Calculated properties

Task: estimate the DFT-HSE06 result for Zr4TiCrN6 [No. 156].
Answer: largest spin moment on one atom 2.357 μB

Task: estimate the DFT-HSE06 result for Cs2NaTiF6 [No. 225].
Answer: largest spin moment on one atom 0.905 μB

Q: What does DFT-PBEsol give for YFe2Ge2 [No. 139]?
A: The density of states within about 0.4 eV of the Fermi level is 0.943 states/eV per atom, the spin polarisation near the Fermi level is -40.62 % and the largest spin moment on one atom is 0.640 μB.

Task: estimate the DFT-PBEsol result for Nb2CrRu [P4/mmm].
Answer: density of states within about 0.2 eV of the Fermi level 0.464 states/eV per atom, mean Fermi velocity 3.722 10⁵ m/s, shear modulus (Hill average) 89.62 GPa, Young's modulus (Hill average) 239.6 GPa, elastic constant C11 426.3 GPa and elastic constant C12 150.5 GPa

Task: estimate the DFT (LDA) result for the (11-20) surface plane of Cu2Al3 [No. 164] (4.1 Å slab) (remark: doubtful).
Answer: work function 4.39 eV

Task: estimate the DFT-HSE06 result for neutral Va_Si (next to 8 Si, 2 Ti, 1 V and 1 Zr) in ZrTi2VSi8 [No. 38] (36 atoms per supercell).
Answer: density of states within about 0.4 eV of the Fermi level 0.240 states/eV per atom

Task: estimate the mBEEF result for Pb substituting for Na in CsNa2H3 [Immm] (1 in 18) (remark: doubtful: it includes the strain energy of another functional's geometry).
Answer: substitution energy 2.57 eV

Task: estimate the DFT-PBEsol result for In_Mg in Mg2VO4 [No. 227] (1/8 substitution).
Answer: density of states within about 0.4 eV of the Fermi level 0.357 states/eV per atom, spin polarisation near the Fermi level 99.82 %, net spin moment of the cell 5 μB and largest spin moment on one atom 1.043 μB

Q: What does DFT-HSE06 give for MgSc5Se6 [No. 12] (remark: doubtful: it includes the strain energy of another functional's geometry)?
A: The formation energy is -1.66 eV/atom.

Q: What does r2SCAN+D3(BJ)-ATM give for the (001) surface plane of VNbO4 [No. 88] (10.1 Å slab)?
A: The electron affinity is 4.46 eV.

Q: What does DFT-HSE06 give for Be_Si in zinc metasilicate [No. 72] (1/8 substitution) (remark: doubtful: the cell isn't fully relaxed)?
A: The calculated widest gap near the Fermi level is 3.013 eV, the calculated gap between filled and empty levels is 0.389 eV, the net spin moment of the cell is 2 μB and the largest spin moment on one atom is 0.437 μB.

Q: What does DFT-PBEsol give for the (10-11) surface of CaMg3 [P63/mmc] (3.9 Å film)?
A: The surface energy is 0.73 J/m2.

Task: estimate the PET-OMat-S (machine-learned potential) result for CsLiCdTe2 [No. 119].
Answer: shear modulus (Hill average) 9.27 GPa, Young's modulus (Hill average) 23.44 GPa, elastic constant C11 37.71 GPa, elastic constant C12 6.58 GPa, elastic constant C13 9.85 GPa and elastic constant C33 23.46 GPa

Q: What does rVV10 give for an atomically thin sheet of In2S2Se [No. 166] (1 monolayer)?
A: The electron affinity is 6.03 eV.

Task: estimate the PET-OMat-S (machine-learned potential) result for the (110) surface of Y3Au2Ga [P4/mmm] (7.5 Å film).
Answer: surface energy 0.91 J/m2

Task: estimate the DFT-r2SCAN result for Ge_Pt in L12 CrPt3 (4.17% Ge doping).
Answer: density of states within about 0.4 eV of the Fermi level 0.934 states/eV per atom, spin polarisation near the Fermi level 58.80 %, net spin moment of the cell 24.88 μB and largest spin moment on one atom 3.248 μB